Pca2_1 Hf0.5Zr0.5O2:(La,Ce) with 6.25% La and 3.12% Ce on the cation sublattice and 1.56% charge-compensating V_O on the O sublattice, zero stress, single Zr15Hf14La2CeO63 SQS, single domain, axis 1 ∥ long axis, axis 3 ∥ P (fluorite reference)
functional: r²SCAN
remark: not checked against measurements
piezoelectric coefficient d33: -2.1 pm/V
piezoelectric coefficient d31: -3.1 pm/V
piezoelectric coefficient d32: -2.4 pm/V
piezoelectric coefficient d15: -3.9 pm/V
piezoelectric coefficient d24: 7.8 pm/V
effective thin-film piezoelectric constant d33,f, clamped in plane, along c: -3.85 pm/V

wurtzite-type GaN with ytterbium substituted on 16.7% of the cation sites, σ = 0, monodomain, single SQS configuration, Ga40Yb8N48
functional: DFT-LDA
remark: the same calculation in r2SCAN+rVV10 missed its lab check
piezoelectric coefficient d33: 7.2 pm/V
piezoelectric coefficient d31: -3.2 pm/V
piezoelectric coefficient d15: -4.1 pm/V
effective thin-film piezoelectric constant d33,f, clamped in plane, along c: 4.58 pm/V

wurtzite-type AlN with lutetium substituted on 25% of the cation sites, σ = 0, monodomain, single SQS configuration, Al36Lu12N48
functional: DFT-LDA
remark: the same calculation in r2SCAN+rVV10 missed its lab check
piezoelectric coefficient d33: 15.1 pm/V
piezoelectric coefficient d31: -6.1 pm/V
piezoelectric coefficient d15: -3.6 pm/V
effective thin-film piezoelectric constant d33,f, clamped in plane, along c: 8.76 pm/V

polar orthorhombic (Pca21) ZrO2 with Y on 6.25% of the cation sites, Gd on 6.25% of the cation sites and compensating vacancies on 3.12% of the O sites, stress-free, one quasi-random Zr28Y2Gd2O62 cell, single domain, axis 1 the long one and 3 along the polarization as counted from fluorite
functional: r²SCAN
remark: not checked against measurements; a more distorted form of the stress-free polar phase is lower
piezoelectric coefficient d33: -1.2 pm/V
piezoelectric coefficient d31: -0.1 pm/V
piezoelectric coefficient d32: -2.8 pm/V
piezoelectric coefficient d15: -0.3 pm/V
piezoelectric coefficient d24: 11.4 pm/V
effective thin-film piezoelectric constant d33,f, clamped in plane, along c: -2.19 pm/V

wurtzite-type Ga0.75Sc0.25N with gadolinium substituted on 8.33% of the cation sites, σ = 0, monodomain, single SQS configuration, Ga32Sc12Gd4N48
functional: r²SCAN+rVV10
remark: this method missed its lab check
piezoelectric coefficient d33: 13.9 pm/V
piezoelectric coefficient d31: -5.4 pm/V
piezoelectric coefficient d15: -4.1 pm/V
effective thin-film piezoelectric constant d33,f, clamped in plane, along c: 8.22 pm/V

polar orthorhombic (Pca21) HfO2 with Ca on 3.12% of the cation sites and compensating vacancies on 1.56% of the O sites, stress-free, one quasi-random Hf31CaO63 cell, single domain, axis 1 the long one and 3 along the polarization as counted from fluorite
functional: HSE
remark: not checked against measurements
piezoelectric coefficient d33: -1.4 pm/V
piezoelectric coefficient d31: -3.4 pm/V
piezoelectric coefficient d32: -1.8 pm/V
piezoelectric coefficient d15: -3.3 pm/V
piezoelectric coefficient d24: 5.2 pm/V
effective thin-film piezoelectric constant d33,f, clamped in plane, along c: -2.90 pm/V

polar Pca2₁ phase of Hf0.5Zr0.5O2 with 6.25 cat.% Co and compensating vacancies on 3.12% of O sites, zero stress, single Hf15Zr15Co2O62 SQS, single domain, axis 1 ∥ long axis, axis 3 ∥ P (fluorite reference)
functional: GGA-PBEsol
remark: not checked against measurements; the gap is narrow, which makes responses unsure
piezoelectric coefficient d33: -1.3 pm/V
piezoelectric coefficient d31: -0.8 pm/V
piezoelectric coefficient d32: -2.6 pm/V
piezoelectric coefficient d15: 0.2 pm/V
piezoelectric coefficient d24: 9.4 pm/V
effective thin-film piezoelectric constant d33,f, clamped in plane, along c: -2.44 pm/V

wurtzite-type AlN with gadolinium substituted on 25% of the cation sites, σ = 0, monodomain, single SQS configuration, Al36Gd12N48
functional: HSE
remark: the same calculation in r2SCAN+rVV10 missed its lab check
piezoelectric coefficient d33: 10.4 pm/V
piezoelectric coefficient d31: -4.7 pm/V
piezoelectric coefficient d15: -5.2 pm/V
effective thin-film piezoelectric constant d33,f, clamped in plane, along c: 6.36 pm/V

polar orthorhombic (Pca21) Hf0.5Zr0.5O2 with Y on 6.25% of the cation sites, Ti on 3.12% of the cation sites and compensating vacancies on 1.56% of the O sites, stress-free, one quasi-random Zr15Hf14Y2TiO63 cell, single domain, axis 1 the long one and 3 along the polarization as counted from fluorite
functional: HSE
remark: not checked against measurements
piezoelectric coefficient d33: -1.9 pm/V
piezoelectric coefficient d31: -8.5 pm/V
piezoelectric coefficient d32: -2.1 pm/V
piezoelectric coefficient d15: -5.7 pm/V
piezoelectric coefficient d24: 6.6 pm/V
effective thin-film piezoelectric constant d33,f, clamped in plane, along c: -4.23 pm/V

ZrO2 in the polar orthorhombic Pca2_1 structure with Mo replacing 12.5% of the cations and 6.25% of the cation sites left empty for charge compensation, zero stress, single Zr26Mo4O64 SQS, single domain, axis 1 ∥ long axis, axis 3 ∥ P (fluorite reference)
functional: r²SCAN
remark: not checked against measurements; uncertain, as one strain is very soft; functionals disagree widely
piezoelectric coefficient d33: -0.8 pm/V

wurtzite-type Zn0.67Mg0.33O with strontium substituted on 4.17% of the cation sites, σ = 0, monodomain, single SQS configuration, Zn30Mg16Sr2O48
functional: DFT-LDA
remark: the same calculation in r2SCAN+rVV10 missed its lab check
piezoelectric coefficient d33: 17.7 pm/V
piezoelectric coefficient d31: -8.0 pm/V
piezoelectric coefficient d15: -12.3 pm/V
effective thin-film piezoelectric constant d33,f, clamped in plane, along c: 8.19 pm/V

wurtzite-type GaN with magnesium substituted on 8.33% and hafnium on 8.33% of the cation sites, σ = 0, monodomain, single SQS configuration, Ga40Mg4Hf4N48
functional: r²SCAN+rVV10
remark: this method missed its lab check
piezoelectric coefficient d33: 5.4 pm/V
piezoelectric coefficient d31: -2.3 pm/V
piezoelectric coefficient d15: -3.5 pm/V
effective thin-film piezoelectric constant d33,f, clamped in plane, along c: 3.85 pm/V

wurtzite-type GaN with strontium substituted on 8.33% and germanium on 8.33% of the cation sites, σ = 0, monodomain, single SQS configuration, Ga40Sr4Ge4N48
functional: HSE
remark: the same calculation in r2SCAN+rVV10 missed its lab check
piezoelectric coefficient d33: 3.1 pm/V
piezoelectric coefficient d31: -1.5 pm/V
piezoelectric coefficient d15: -3.9 pm/V
effective thin-film piezoelectric constant d33,f, clamped in plane, along c: 2.23 pm/V

wurtzite-type Al0.75Sc0.25N with gallium substituted on 33.3% of the cation sites, σ = 0, monodomain, single SQS configuration, Al20Ga16Sc12N48
functional: r²SCAN+rVV10
remark: this method missed its lab check
piezoelectric coefficient d33: 11.1 pm/V
piezoelectric coefficient d31: -4.3 pm/V
piezoelectric coefficient d15: -3.0 pm/V
effective thin-film piezoelectric constant d33,f, clamped in plane, along c: 6.95 pm/V

wurtzite AlN with Sr on 12.5% of the cation sites and Zr on 12.5% of the cation sites, stress-free, one quasi-random Al36Sr6Zr6N48 cell, single domain
functional: HSE
remark: the same calculation in r2SCAN+rVV10 missed its lab check
piezoelectric coefficient d33: 8.5 pm/V
piezoelectric coefficient d31: -3.8 pm/V
piezoelectric coefficient d15: -4.1 pm/V
effective thin-film piezoelectric constant d33,f, clamped in plane, along c: 5.35 pm/V

Pca2_1 Hf0.5Zr0.5O2:(Al,Gd) with 6.25% Al and 6.25% Gd on the cation sublattice and 3.12% charge-compensating V_O on the O sublattice, zero stress, single Hf14Zr14Al2Gd2O62 SQS, single domain, axis 1 ∥ long axis, axis 3 ∥ P (fluorite reference)
functional: GGA-PBEsol
remark: not checked against measurements; uncertain, as one strain is very soft; functionals disagree widely
piezoelectric coefficient d33: -5.9 pm/V

wurtzite Al0.67Sc0.33N with Lu on 2.08% of the cation sites, stress-free, one quasi-random Al31Sc16LuN48 cell, single domain
functional: HSE
remark: the same calculation in r2SCAN+rVV10 missed its lab check
piezoelectric coefficient d33: 24.2 pm/V
piezoelectric coefficient d31: -8.7 pm/V
piezoelectric coefficient d15: -2.2 pm/V
effective thin-film piezoelectric constant d33,f, clamped in plane, along c: 12.66 pm/V

wurtzite-type AlN with zinc substituted on 12.5% and tungsten on 4.17% of the cation sites, σ = 0, monodomain, single SQS configuration, Al40Zn6W2N48
functional: r²SCAN
remark: the same calculation in r2SCAN+rVV10 missed its lab check
piezoelectric coefficient d33: 6.2 pm/V
piezoelectric coefficient d31: -2.4 pm/V
piezoelectric coefficient d15: -2.6 pm/V
effective thin-film piezoelectric constant d33,f, clamped in plane, along c: 4.60 pm/V

polar Pca2₁ phase of ZrO2 with 12.5 cat.% La and compensating vacancies on 3.12% of O sites, zero stress, single Zr28La4O62 SQS, single domain, axis 1 ∥ long axis, axis 3 ∥ P (fluorite reference)
functional: r²SCAN
remark: not checked against measurements; the polar phase is strongly distorted; functionals disagree widely
piezoelectric coefficient d33: -0.5 pm/V
effective thin-film piezoelectric constant d33,f, clamped in plane, along c: -1.40 pm/V

wurtzite AlN with Y on 16.7% of the cation sites, stress-free, one quasi-random Al40Y8N48 cell, single domain
functional: GGA-PBEsol
remark: the same calculation in r2SCAN+rVV10 missed its lab check
piezoelectric coefficient d33: 11.5 pm/V
piezoelectric coefficient d31: -4.9 pm/V
piezoelectric coefficient d15: -4.6 pm/V
effective thin-film piezoelectric constant d33,f, clamped in plane, along c: 7.18 pm/V

polar Pca2₁ phase of ZrO2 with 3.12 cat.% Mn and compensating vacancies on 1.56% of O sites, zero stress, single Zr31MnO63 SQS, single domain, axis 1 ∥ long axis, axis 3 ∥ P (fluorite reference)
functional: HSE
remark: not checked against measurements
piezoelectric coefficient d33: -1.2 pm/V
piezoelectric coefficient d31: -4.0 pm/V
piezoelectric coefficient d32: -2.8 pm/V
piezoelectric coefficient d15: -3.9 pm/V
piezoelectric coefficient d24: 7.4 pm/V
effective thin-film piezoelectric constant d33,f, clamped in plane, along c: -3.12 pm/V

wurtzite-type ZnO with calcium substituted on 33.3% of the cation sites, σ = 0, monodomain, single SQS configuration, Zn32Ca16O48
functional: DFT-LDA
remark: the same calculation in r2SCAN+rVV10 missed its lab check
piezoelectric coefficient d33: 49.2 pm/V
piezoelectric coefficient d31: -20.4 pm/V
piezoelectric coefficient d15: -12.5 pm/V
effective thin-film piezoelectric constant d33,f, clamped in plane, along c: 15.00 pm/V

Pca2₁ Hf0.5Zr0.5O2 with 12.5% C on the cation sites, zero stress, single Hf14Zr14C4O64 SQS, single domain, axis 1 ∥ long axis, axis 3 ∥ P (fluorite reference)
functional: GGA-PBEsol
remark: not checked against measurements; uncertain, as one strain is very soft; functionals disagree widely
piezoelectric coefficient d33: -5.4 pm/V

polar orthorhombic (Pca21) ZrO2 with N on 6.25% of the anion sites and compensating vacancies on 3.12% of the O sites, σ = 0, Zr32O58N4 simulation cell, monodomain, direction 1 = longest axis, direction 3 = +P defined from the fluorite structure
functional: r²SCAN
remark: not checked against measurements; the polar phase is strongly distorted; a more distorted form of the stress-free polar phase is lower
piezoelectric coefficient d33: 0.4 pm/V
piezoelectric coefficient d31: -1.4 pm/V
piezoelectric coefficient d32: -1.9 pm/V
piezoelectric coefficient d15: 0.8 pm/V
piezoelectric coefficient d24: 14.3 pm/V
effective thin-film piezoelectric constant d33,f, clamped in plane, along c: -0.58 pm/V